Within DFT (r2SCAN), monoclinic Cu<sub>2</sub>MgSe<sub>2</sub>SiTe<sub>2</sub> in C2, no. 5 is found to have an electron effective mass of 0.16 m_e.
rhombohedral Cu<sub>3</sub>S<sub>3</sub>SeV in R3m, no. 160 was studied in DFT (r2SCAN), where its electron effective mass equals 1.75 m_e.
Within r2SCAN+D3(BJ), triclinic ordered RbSbS<sub>0.5</sub>TeSe<sub>0.5</sub> in P1, no. 1 is found to have an electron effective mass of 0.54 m_e.
Within DFT (PBEsol), orthorhombic ordered Ga<sub>0.5</sub>Al<sub>0.5</sub>As<sub>0.25</sub>P<sub>0.5</sub>Sb<sub>0.25</sub> in Cmm2, no. 35 is found to have an electron effective mass of 0.13 m_e.
CuCNTe in R3m was studied in DFT-LDA, where its electron effective mass equals 0.68 m_e.
Mg3HgS2Se2 in R3m was studied in DFT (PBEsol), where its electron effective mass equals 0.16 m_e.
Within DFT-LDA, MgAg2TiSe4 in I-4 (remark: doubtful) is found to have an electron effective mass of 0.94 m_e.
tetragonal In<sub>2</sub>Se<sub>4</sub>Sr in I422, no. 97 was studied in WC, where its electron effective mass equals 0.20 m_e.
Within DFT (r2SCAN), cubic AsILi<sub>6</sub>O<sub>5</sub> in F-43m, no. 216 is found to have an electron effective mass of 0.53 m_e.
Within DFT (PBEsol), orthorhombic Pb<sub>3</sub>SSe<sub>3</sub>Zn in Amm2, no. 38 (remark: doubtful: the gap is so narrow that the bands may be inverted) is found to have an electron effective mass of 0.17 m_e.
Within DFT (r2SCAN), monoclinic MgS<sub>2</sub>Se<sub>2</sub>Te<sub>2</sub>Zn<sub>5</sub> in C2, no. 5 is found to have an electron effective mass of 0.16 m_e.
Within AM05, TlBr2I in P63/mmc is found to have an electron effective mass of 0.82 m_e.